Compound; Space group; Case; Theory; Result
γ-Ca₂GeO₄; -; -; r2SCAN0; calculated band gap E_g 6.62 eV
Cd₄BeTe₅; #82; -; r²SCAN; "lattice contribution to the thermal conductivity along a at room temperature (Boltzmann transport, r2SCAN functional) 4.05 W/(m K); κ_ph(300 K) parallel to b from the Peierls–Boltzmann equation at the r²SCAN level 4.05 W/(m K); phonon thermal conductivity along the c axis at room temperature from r2SCAN Boltzmann transport calculations 3.53 W/(m K); Λ at κ_cum/κ_L = 0.5 (r2SCAN phonon BTE, 300 K) 186.3 nm; average LTC at room temperature excluding isotope scattering, from r2SCAN Boltzmann transport calculations 3.92 W/(m K); 4-phonon to total scattering rate ratio for heat-carrying modes (phonon BTE, r2SCAN, 300 K) 16.7 %"
Ca₃Ag₂Ge; #164; -; r²SCAN; "shear modulus μ 27 GPa; Young's modulus 67 GPa"
BaVO3; Pm-3m; -; r2SCAN, from the optical spectrum; ω_p,intra 3.10 eV
Y4BS3; Cmmm; -; r²SCAN; "r2SCAN resistivity of a square wire of width 8 nm at room temperature, including any spin-orbit correction 42.6 μΩ-cm; Drude scattering time τ at room temperature 15.8 fs; ρ_ph(77 K) from Ziman's formula (r2SCAN, with any SOC correction) 2.70 μΩ-cm; ħω_p (r²SCAN) 3.63 eV; temperature coefficient of the phonon-limited resistivity at room temperature (r2SCAN, with any spin-orbit correction) 0.399 % per K; resistivity anisotropy ρ_max/ρ_min (r2SCAN, with any spin-orbit correction) 1.04"
RbInTe₂; #140; -; r²SCAN; LTC in the direction of easiest heat flow at room temperature from the phonon Boltzmann equation at the r2SCAN level 2.09 W/(m K)
Ba₂CaUO₆; #14; -; r²SCAN; "crystal density 6.58 g/cm³; E_compound − E_competing phases -52 meV/atom; cohesive energy 6.26 eV/atom"
Ag₂BiCuSe₄; #82; -; r²SCAN; a* minus b* in the CIE L*a*b* colour space 19.8
AgZnGaSe₃; #8; -; HSE06; calculated minimum vertical gap between the valence and conduction bands 1.18 eV
Ti4MoRe5; P4/mmm; (105) surface; r²SCAN; work function 4.71 eV
MgBeSe₂; #122; -; Boltzmann equation in r2SCAN; "proportion of κ_L due to wave-like phonon tunnelling at room temperature (Boltzmann equation, r2SCAN) 0.80 %; max/min LTC anisotropy at room temperature (DFT-r2SCAN + BTE) 1.15; minimum over directions of the lattice thermal conductivity κ_l at room temperature from r2SCAN Boltzmann transport 17.29 W/(m K); mean relative phonon linewidth at room temperature (BTE, r2SCAN) 0.61 %; directionally averaged lattice contribution to the thermal conductivity at room temperature (DFT, r2SCAN) 19.0 W/(m K)"
CrSF; Pmmn; -; r2SCAN+rVV10; atomic volume 15.3 Å³ per atom
Hf₃ZrN₄; #221; -; r2SCAN with the coupling to phonons; Sommerfeld constant γ from r2SCAN 10.94 mJ/(mol K²)
K₂MnTe₂; #72; -; r²SCAN; "largest site-resolved magnetic moment 4.30 μB; saturation magnetic polarisation J_s 0.00 T; FM stabilisation energy against the most favourable competing order -123 meV per magnetic atom"
YMn₂Pd₉; #123; -; r²SCAN; "largest site-resolved magnetic moment 4.19 μB; saturation magnetic polarisation J_s 0.00 T; absolute value of the spin polarization at E_F 0.00 %; FM stabilisation energy against the most favourable competing order -8 meV per magnetic atom"
Cu2GaAlO4; P-3m1; -; Boltzmann equation in r2SCAN; "proportion of κ_L due to wave-like phonon tunnelling at room temperature (Boltzmann equation, r2SCAN) 1.00 %; max/min LTC anisotropy at room temperature (DFT-r2SCAN + BTE) 1.61; minimum over directions of the lattice thermal conductivity κ_l at room temperature from r2SCAN Boltzmann transport 32.56 W/(m K); mean relative phonon linewidth at room temperature (BTE, r2SCAN) 1.80 %; directionally averaged lattice contribution to the thermal conductivity at room temperature (DFT, r2SCAN) 39.2 W/(m K)"